MgCdMo2O8 in P2 by PET-OMat-S (machine-learned potential) (remark: without LO-TO splitting) -> ω_max(Γ) 808 cm^-1